Compound; Symmetry; Method; Formation enthalpy [eV atom⁻¹]
Br2Cl2GeIn2; Immm; SCAN+rVV10; -0.86
AlGaPt5; P4/mmm; PBEsol; -0.53
Sr3Se2Te; P-3m1; r2SCAN; -2.25
Ag2AsCuO4; I-4; r2SCAN; -0.73